Simulation summary

trigonal Yb2GdIn3 (P-3m1) / HSE03 (remark: doubtful: it includes the strain energy of another functional's geometry) / excess enthalpy over a mechanical mixture of Pm-3m YbIn and Pm-3m GdIn 1.039 meV per atom
trigonal YbGd2In3 (P-3m1) / PBEsol (remark: doubtful: the cell and its end members may not have kept one structure) / excess enthalpy over a mechanical mixture of Pm-3m YbIn and Pm-3m GdIn 3.163 meV per atom